DFT results

* InGaZnO4 (amorphous), O atom (bonded to 3 In and 1 Ga; 3.26 Å from the defect) at an O vacancy (charge 0; the missing O was bonded to 3 In and 1 Ga; nearest metals In at 1.9 Å, In at 2.0 Å, In at 2.5 Å, Ga at 2.5 Å and Ga at 2.9 Å): LAK on r2SCAN geometries (remark: such values missed their lab check; a learned potential made the glass) C_Q(¹⁷O) 2.05 MHz